According to ωB97M-V//ωB97X-D3(BJ), the gas-phase ligand exchange Mo(CH2CHCH2)4 + SiH3N(CH3)2 → Mo(CH2CHCH2)3(N(CH3)2) + SiH3CH2CHCH2 (remark: not checked against measurements; part of the path wasn't followed, so the barrier may be higher) has an enthalpy of the singlet transition state relative to the separated reactants at 298 K of 196.7 kJ mol⁻¹.
According to ωB97M-V//ωB97X-D3(BJ), the gas-phase abstraction Ir(EtCp)(CO)2 + CH3 → Ir(cyclo[C(CH2CH2)CHCHCHCH])(CO)2 + CH4 (remark: this method missed its lab check on activation energies) has an activation enthalpy ΔH‡ at 298 K for the doublet pathway from isolated reactants of 53.0 kJ mol⁻¹.